First-principles data

| Formula | System | Functional | Remark | ⁶⁷Zn NQCC (C_Q) [MHz] |
|---|---|---|---|---|
| low-density amorphous InGaZnO4 (5.53 g/cm³) | Zn atom (bonded to 4 O; 2.90 Å from the defect) at interstitial H (charge -1; as a hydroxyl; nearest metals In at 2.5 Å, Ga at 2.6 Å, In at 2.8 Å, In at 2.8 Å and Zn at 2.9 Å) | LAK on r2SCAN geometries | such values missed their lab check; a learned potential made the glass; it may ionize in a larger cell; metals trap two of the electrons, and in HSE06 such forms are almost never as stable as charge +1 | 28.8 |
| amorphous In-Zn oxide (In:Zn = 1:3) | Zn atom (bonded to 4 O; to 3 O without the defect; 3.89 Å from the defect) at interstitial H (charge -1; as a hydroxyl; nearest metals Zn at 2.4 Å, In at 2.5 Å, Zn at 2.6 Å, In at 2.6 Å and Zn at 2.8 Å) | HSE06 on r2SCAN geometries | such values missed their lab check; a learned potential made the glass; metals trap two of the electrons, and in HSE06 such forms are almost never as stable as charge +1; includes a lasting rearrangement of the glass | -24.2 |